The reaction Ge-H* + SiH3Me → Ge-SiH2Me* + H2 (SiH3Me = methylsilane) on H-covered Si0.5Ge0.5(100)-(2×1) in which both atoms of every dimer carry one H each (1.22 nm² cell) was studied in r²SCAN+rVV10 (remark: one random arrangement of the alloy), where its H-H separation at the saddle point (bond formed in the reaction) equals 0.81 Å, its d_TS(Si–Ge) of the bond formed in the reaction equals 3.80 Å, its d_TS(Ge–H) of the bond cleaved in the reaction equals 2.32 Å, its d_TS(Si–H) of the bond cleaved in the reaction equals 2.03 Å and its lower bound on ν_imag of the transition state equals 334 cm^-1. The reaction H* + H* → H2(g) (recombinative desorption) at the two atoms of one dimer (Ge-H and Ge-H) on Cl-terminated Ge(001)-(2×1) except at the reaction site (2.56 nm² cell) was studied in r²SCAN+rVV10, where its TS distance between the two H atoms that become bonded equals 0.97 Å, its R(Ge-H) in the transition-state geometry, shorter of the two bonds broken equals 1.80 Å, its TS bond length of the longer of the two Ge–H bonds that are cleaved equals 1.93 Å and its lower bound on the magnitude of the imaginary frequency at the transition state equals 999 cm^-1. The reaction GeH2* → Ge* + H2(g) (elimination from an adsorbed fragment; the group's H leaves with one of its own H atoms) bridging neighbouring atoms of two dimers in one row (Si and Si) on H-terminated Si(001)-(2×1) except at the reaction site (2.36 nm² cell) was studied in r²SCAN+rVV10, where its TS distance between the two H atoms that become bonded equals 1.24 Å, its R(Ge-H) in the transition-state geometry, shorter of the two bonds broken equals 1.62 Å, its TS bond length of the longer of the two Ge–H bonds that are cleaved equals 1.68 Å and its lower bound on the magnitude of the imaginary frequency at the transition state equals 1180 cm^-1.